## Ir2Lu3Ge3 (No. 63), r2SCAN-relaxed structure, a < b < c
LAK results
v_F (Fermi-surface average): 5.23 ×10⁵ m/s

## amorphous SiO2 with 4.1 OH/nm², reaction [C4H9O3P]H* + Mo(NtBu)2(NMe2)2 → [C4H9O3P]Mo(NtBu)2(NMe2)* + HNMe2 (Mo(NtBu)2(NMe2)2 = bis(tert-butylimido)bis(dimethylamido)molybdenum) at a full inhibitor layer of butylphosphonic acid (bound by BuPO3H2 + OH* → PC4H10O3* + H2O; 3.4 per nm²), less one molecule per cell,, surface cell area 1.45 nm², p = 10 Pa
transition-state theory on ωB97M-V//r²SCAN+rVV10 results
remark: not checked against measurements; a chelated product may be lower; one patch of a glass that a learned potential made; the slab has a lower form; with estimated vibrations
Arrhenius activation energy for product desorption into the gas phase at 250 °C: 1.23 eV
base-10 logarithm of the product desorption rate constant in s⁻¹ at 250 °C: 7.7

## gaseous Mo(CO)2(PF3), name: dicarbonyl(trifluorophosphine)molybdenum
ωB97M-V//ωB97X-D3(BJ) results
ground-state multiplicity: 1

## gas-phase reaction Y(dmp)3 → Y(dmp)2 + dmp, dmp: 3-dimethylaminopropyl
ωB97M(2)//PBE0-D3(BJ) results
remark: not checked against measurements; the functionals disagree widely
DH_298 (bond dissociation enthalpy): 345.1 kJ mol⁻¹

## 4H-silicon carbide (No. 186), Cd dopant on a Si site (CdSi), 4H polytype, Si(h) site, q = -2, no phonon-carrier scattering, defect concentration 1×10²⁰ cm⁻³, directionally averaged
PBEsol (partly with r²SCAN force constants) + T-matrix and Boltzmann transport results
remark: the same calculation in r2SCAN missed its lab check on dopants that give free carriers; from a small supercell, whose images affect the defect strongly
lattice thermal conductivity at 300 K with defect scattering from the mass difference only: 165 W/m-K

## clean (110) facet of W, (ethylcyclopentadienyl)(pyrrolyl)ruthenium adsorbed, lateral cell area: 1.13 nm²
r²SCAN+rVV10 results
remark: crowded by its periodic images; the adsorbed molecule has a nearly broken bond
adsorption-induced change in cell dipole moment, positive with the positive end outward: 0.92 e Å
ΔΦ_ads: -1.48 eV
zero-point energy (ZPE) contribution to the adsorption energy: -0.14 eV
entropy of adsorption in the harmonic approximation at 250 °C and 1 bar: -202 J/(mol K)

## monoclinic hafnium oxide (No. 14), vacancy–vacancy complex (VO–VO), ground-state structure at each charge state q
hybrid DFT (HSE06) results
remark: the pair may not be bound; the supercell may bias an open shell's anisotropy; not checked against measurements
lowest principal value of the force dipole tensor at defect charge q = +3, Fermi level at the top of the valence band (positive when it dilates the crystal): -6.8 eV
second-largest principal value of the elastic dipole tensor P_ij at q = +3 with the Fermi level at the valence band edge (positive sign for expansion): 4.2 eV
largest principal value of the elastic dipole tensor in charge state +3 with the Fermi level at the VBM (positive for lattice expansion): 6.9 eV

## gas-phase ligand exchange Ir(acac)(CO)2 + SiH(CH3)3 → IrH(CO)2 + Si(CH3)3(OC(CH3)(CHC(CH3)(O))), acac: acetylacetonate
ωB97M-V//ωB97X-D3(BJ) results
remark: not checked against measurements
H(TS) − ΣH(isolated starting reactants) at 298 K for step 2 of 2 on the singlet path: 93.6 kJ mol⁻¹

## amorphous InGaZnO4 with 6.9 OH groups/nm², surface O atom (bonded to Zn and Ga, and to C of the adsorbate; 0.4 Å below the adsorbate-free surface's top heavy atom) beside intact adsorbed CF2, adsorbed at a surface density of 0.86 × 10¹⁴ per cm²
r²SCAN on r²SCAN+rVV10 geometries results
remark: one small patch, and a learned potential made the glass; the surface is metastable, as it has a lower form; a bond of the surface opens
ground-state QTAIM charge of O: -1.23 e
Bader charge on core-ionised O, counting the hole's positive charge: -0.74 e

## hydrolysis of the Si–N bond in the silicon nitride cluster model Si(NH2)2F-NHSiH3 by water in aqueous solution, neat H₂O, associative path, 3 added explicit H₂O
r²SCAN-D4/SMD//B3LYP-D4 results
remark: this method missed its lab check; the vibrations don't confirm a saddle
free-energy difference at 25 °C (fifth transition state, with Si–N cleavage, minus separated reactants): 10.7 kJ mol⁻¹

## gas-phase EI fragmentation pathway BH3(AsH3) + e⁻ → BH2(AsH3) + H⁺ + 2e⁻
PBE0-D3(BJ)//ωB97X-D3(BJ) results
remark: not checked against measurements
thermochemical threshold at 0 K: 17.53 eV

## aniline adsorbed on TiN(111), with a full layer of O in the places of the next N, and H on one O in three, molecular adsorption, coverage 1.08 nm⁻²
vdW-DF2 results
remark: not checked against measurements; an idealized termination
binding energy to the surface (negative if bound): -0.80 eV

## gas-phase dissociative ionization e⁻ + SeH(SMe) → Se(SMe) + H⁺ + 2 e⁻
B2GP-PLYP-D3(BJ)//ωB97X-D3(BJ) results
remark: not checked against measurements
thermochemical threshold at 0 K: 16.24 eV

## antipolar orthorhombic Pbca ZrO2, lattice-matched to the polar phase's (111) plane under -3% biaxial strain, in its own preferred orientation by energy
DFT-LDA results
remark: not checked against measurements
smallest pseudocubic lattice constant: 4.947 Å
intermediate axis length of the pseudocubic unit cell: 4.974 Å
largest pseudocubic lattice parameter: 5.149 Å

## diamond cubic silicon, In–Ga complex (InSi–GaSi), ground-state structure at each charge state q
hybrid DFT (HSE06) results
formation energy relative to the unstrained crystal at -1.5% hydrostatic volume strain, defect charge 0: 148 meV
formation energy relative to the unstrained crystal at +1.5% hydrostatic volume strain, defect charge 0: -148 meV
strain-induced change in formation energy of the defect in charge state 0, most favourable orientation, (001) biaxial strain of -2%: 180 meV
strain-induced change in formation energy of the defect in charge state 0, most favourable orientation, (001) biaxial strain of +2%: -294 meV
ΔE_form (-1% strain, uniaxial stress ∥ [110], q = 0, most stable orientation): -3 meV
ΔE_form (+1% strain, uniaxial stress ∥ [110], q = 0, most stable orientation): -104 meV

## reaction Ru(dmpd)2(g) + 3 CH3CH(CH3)OH(g) → Ru(s) + 3 CH3C(CH3)O(g) + 7 C2H4(g), dmpd: 2,4-dimethylpentadienyl
RPBE//rev-vdW-DF2 results
remark: this method missed its lab check, putting depositions too far uphill
electronic energy change of the reaction, ΔE: 2.51 eV
Δ_rG at 200 °C, p_i = 1 bar for every gas: -3.22 eV
Δ_rG at 300 °C, p_i = 1 bar for every gas: -4.28 eV
Δ_rG at 400 °C, p_i = 1 bar for every gas: -5.33 eV